Calculated properties

Q: What does r²SCAN give for the (10-1) surface of Li3AgZn [P21/m] (remark: on (10−1), N next to Li, H to Li and Zn)?
A: The r²SCAN barrier height ΔE‡ for dissociating adsorbed NH3 is 0.85 eV, the dissociative adsorption barrier of gas-phase NH3 (r2SCAN) is 0.18 eV, the EFS(NH3 dissociation, adjacent fragments, r²SCAN) is -1.15 eV and the r2SCAN transition-state energy for NH3 dissociation is 0.175 eV.

Q: What does r²SCAN give for the (110) surface of Ga4SnSb2Te [I-42m]?
A: The specific surface energy is 0.53 J/m^2.

Task: estimate the r²SCAN result for the (1 1 -1) surface of Cu4CdGe2S7 [#9] (remark: may be polar).
Answer: specific surface energy 0.41 J/m^2

Q: What does r2SCAN+rVV10, harmonic give for As2Te2Se [#166] (remark: relaxed again to a volume 8% larger than its try's)?
A: The r2SCAN-calculated lowest optical vibrational frequency at Γ (minus sign for imaginary modes) is 51 cm-1, the highest Γ-point phonon frequency without LO-TO splitting (r2SCAN) is 224 cm-1, the minimum r2SCAN phonon frequency at cell-doubling zone-boundary points (negative if imaginary) is 14 cm-1, the largest-magnitude imaginary frequency in the r2SCAN phonon spectrum (shown as negative, 0 if none) is 0 cm-1, the highest r2SCAN phonon frequency is 224 cm-1 and the average phonon frequency ⟨ω⟩ calculated with r2SCAN is 110 cm-1.

Q: What does RPA, on RPBE's structures give for the (1 1 0) surface of MgCu2-type YNi2 (sites: 1)?
A: The E_ads^RPA(CO) is -2.53 eV.

Q: What does GGA-PBEsol give for Ti5Sn4 [#193]?
A: The magnetic moment is 0.00 μB per atom.

Q: What does r²SCAN give for SmMgPt [P-62m]?
A: The D_calc is 9.32 g/cm³, the formation energy with respect to competing phases is -49 meV/atom and the density of states at the Fermi level is 0.81 per eV per atom.

Task: estimate the r2SCAN+rVV10 result for antiperovskite Ca3PbO [#221].
Answer: magnetic moment 0.00 μB per atom

Task: estimate the r²SCAN result for Li32Ta31SbO64 [P-6m2].
Answer: enthalpy of formation -2.54 eV per atom

Task: estimate the r²SCAN result for Ti2Rh5Ga [Pbam].
Answer: enthalpy of formation -0.84 eV per atom

Q: What does r2SCAN+rVV10 give for the (0 1 0) surface of ordered TiGe0.25Si1.75 [#2]?
A: The WF is 4.25 eV.

Task: estimate the r²SCAN result for CdAl4P4Se [R3m].
Answer: high-frequency dielectric constant ε∞ (r2SCAN) 7.21

Task: estimate the r²SCAN result for the (0001) surface of Ba8Nb7O24 [P3m1] (remark: on the Ba side of (0001), C next to Ba and Nb, H to O).
Answer: r²SCAN barrier height ΔE‡ for dissociating adsorbed CH4 2.74 eV, dissociative adsorption barrier of gas-phase CH4 (r2SCAN) 2.59 eV and r2SCAN transition-state energy for CH4 dissociation 2.59 eV

Task: estimate the PBE0 result for MnZr7(P2O7)8 [#2].
Answer: calculated smallest direct gap 4.27 eV, D_calc 3.00 g/cm³ and formation energy with respect to competing phases 17 meV/atom

Task: estimate the r²SCAN result for the (321) surface of Zr4CuAl [I422].
Answer: specific surface energy 1.91 J/m^2

Task: estimate the r2SCAN+rVV10 result for GaAl2As3 [Cc].
Answer: enthalpy of formation -0.55 eV per atom

Q: What does r2SCAN+rVV10 give for ordered ZnTe0.5S0.5 [#115]?
A: The enthalpy of formation is -0.69 eV per atom.

Q: What does r2SCAN+rVV10 give for La2SnTe [#141]?
A: The modulus of rigidity is 30 GPa and the modulus of elasticity is 76 GPa.

Task: estimate the r²SCAN result for Tl2Hf5N3 [#166].
Answer: modulus of rigidity 96 GPa and modulus of elasticity 242 GPa

Q: What does r²SCAN give for BaMg2Si2O7 [#15]?
A: The calculated bandgap energy is 5.45 eV.

Q: What does r²SCAN give for Y4Co4Ga [#12]?
A: The modulus of rigidity is 28 GPa and the modulus of elasticity is 76 GPa.

Q: What does r2SCAN+rVV10 give for the (2-1-13) surface of Sc6O [#148]?
A: The WF is 3.44 eV.

Task: estimate the r2SCAN+rVV10 result for ZrTaSe4 [P2/m].
Answer: volume per atom 23.7 Å^3/atom

Task: estimate the r2SCAN (on a learned potential's structures, which DFT didn't relax again where its forces were small, with any size correction from that potential's own relaxations) result for Al2GeO5 [#63] (ion: O, by: vacancy, directions: 1).
Answer: Em(V_O) along the lowest-barrier path 0.457 eV